Calculated properties

MoH_ads → Mo_ads + H_ads on the (110) surface of molybdenum
functional: rev-vdW-DF2
remark: this method missed its lab check
forward activation barrier from the adsorbed reactant: 0.13 eV

surface decomposition of SiH2I* to SiH2* + I* on the Si termination of tetragonal-phase MoSi2(112)
functional: RPBE//rev-vdW-DF2
forward activation barrier from the adsorbed reactant: 0.40 eV

Al(CH3)Cl(ads) → AlCl(ads) + CH3(ads) on mixed-terminated (Al/Ni) NiAl(110)
functional: rev-vdW-DF2
remark: this method missed its lab check
forward activation barrier from the adsorbed reactant: 0.76 eV

MoO(NH3)Cl4* → MoO(NH3)Cl3* + Cl* on the Mo/N-terminated β-Mo2N(001) surface
functional: optB88-vdW//rev-vdW-DF2
remark: the same calculation in rev-vdW-DF2 missed its lab check
forward activation barrier from the adsorbed reactant: 0.58 eV

the reaction tmm* → CH2CCH2* + CH2* on Cu(111), tmm: trimethylenemethane
functional: rev-vdW-DF2
remark: this method missed its lab check; the saddle has no imaginary mode on a rigid slab
forward activation barrier from the adsorbed reactant: 2.02 eV

reaction Al(Me-amd)Cl2* → Al(Me-amd)Cl* + Cl* on Al-terminated RuAl(100), Me-amd: N,N'-dimethylacetamidinate
functional: RPBE//rev-vdW-DF2
forward activation barrier from the adsorbed reactant: 0.44 eV
E_TS − E(gas-phase reactant): -0.41 eV

the reaction Ru(PhEt)(chd)* → Ru(cyclo[CH2CHCHCHCHCH])(PhEt)* + H* on Ru(0001) precovered with 7.5 NH per nm², 1.59 nm² cell, PhEt: ethylbenzene, chd: 1,3-cyclohexadiene
functional: optB88-vdW//rev-vdW-DF2
remark: the same calculation in rev-vdW-DF2 missed its lab check on clean surfaces' barriers
forward activation barrier from the adsorbed reactant: 0.94 eV

reaction HiPr-amd* → iPr-amd* + H* on Si-terminated NiSi2(111), HiPr-amd: N,N'-diisopropylacetamidine, iPr-amd: N,N'-diisopropylacetamidinate
functional: optB88-vdW//rev-vdW-DF2
remark: the same calculation in rev-vdW-DF2 missed its lab check
forward activation barrier from the adsorbed reactant: 0.77 eV
E_TS − E(gas-phase reactant): -0.77 eV

elementary step CHC(CF3)O* + * → CC(CF3)O* + H* on Ir(111)
functional: RPBE//rev-vdW-DF2
forward activation barrier from the adsorbed reactant: 0.85 eV

reaction RhO(MeCp)* → RhO* + (MeCp)* on Rh(111)
functional: r2SCAN+rVV10//rev-vdW-DF2
remark: the same calculation in rev-vdW-DF2 missed its lab check; close to its periodic image, so may depend on the cell's size; DFT didn't follow the whole path; the slab's lower magnetic state isn't used
forward activation barrier from the adsorbed reactant: 0.64 eV

elementary step WOCl2* + * → WOCl* + Cl* on W(110)
functional: optB88-vdW//rev-vdW-DF2
remark: the same calculation in rev-vdW-DF2 missed its lab check
forward activation barrier from the adsorbed reactant: 0.23 eV

SiF2I(ads) → SiF2(ads) + I(ads) on CoSi(100) with mixed Co/Si termination
functional: optB88-vdW//rev-vdW-DF2
remark: the same calculation in rev-vdW-DF2 missed its lab check; the top lies below the separated reactants or products
forward activation barrier from the adsorbed reactant: 0.18 eV